DFT results

When a (100) slab of Au2Cu8Si (space group C2/m, no. 12) (19.0 Å film) is calculated with HISS, the work function is 4.46 eV.
When a (10-10) slab of ScAuIn (space group P-62m, no. 189) (17.6 Å film) is calculated with SOGGA, the work function is 4.37 eV.
We ran AM05 on a (100) slab of PdAuAg4 (space group C2/m, no. 12) (4.3 Å film) and found that its work function is 4.12 eV.
We ran DFT (LDA) on a (100) slab of Sc3AsTe (space group P21/m, no. 11) (6.4 Å film) and found that its work function is 2.56 eV.
When a (100) slab of Ta2AuAl (space group I4/mmm, no. 139) (9.7 Å film) is calculated with vdW-DF3-opt1, the work function is 4.42 eV.
When a (11-20) slab of VWAl (space group P3m1, no. 156) (4.3 Å film) is calculated with DFT-PBEsol, the work function is 4.68 eV.
When the (001) surface of MgSc6Ir5 (space group Immm) (20.6 Å film) is calculated with DFT-HSE06, the work function is 3.72 eV.
When the (010) surface of Co4Pt3Ni (space group Immm) (5.6 Å film) is calculated with DFT-r2SCAN, the work function is 4.93 eV.
When a (110) slab of Mg5Hf3 (space group P4/mmm, no. 123) (6.6 Å film) is calculated with MS0, the work function is 3.53 eV.
We ran DFT-HSE06 on a (11-20) surface slab of TaMo2C (about 8 Å thick (on the ordered crystal's own axes)) and found that its work function is 3.83 eV.
We ran DFT-HSE06 on a (001) slab of Sr3ZnIn (space group Cmcm, no. 63) (8.5 Å film) and found that its work function is 2.94 eV.
When a (110) slab of NiCuAl2 (space group Fm-3m, no. 225) (10.3 Å film) is calculated with vdW-DF2, the work function is 4.78 eV.